First-principles data

An O atom (bonded to 2 In and 2 Zn; 2.59 Å from the defect) at an O vacancy holding two H (charge 0; as two H on metals; the missing O was bonded to 3 In and 1 Zn; nearest metals In at 1.8 Å, Zn at 2.0 Å, In at 2.2 Å, In at 2.6 Å and Ga at 3.5 Å) in amorphous form of InGaZnO4 was studied in r2SCAN meta-GGA (remark: not checked against measurements; a learned potential made the glass; includes a lasting rearrangement of the glass; with the core hole its sign may differ), where its initial-state O 1s binding-energy shift (relative to its element's mean in the defect-free film) equals 0.25 eV and its initial-state O 1s binding-energy shift (relative to the same atom without the defect) equals -0.04 eV.